Simulation summary

| formula | symmetry | theory | remark | energy of mixing from In3Ga4AlAs8 and Sc3Ga4AlAs8 in the Pm structure [meV/atom] |
|---|---|---|---|---|
| monoclinic ScIn2Ga4AlAs8 | Pm | SCAN | doubtful: it includes the strain energy of another functional's geometry | 2.066 |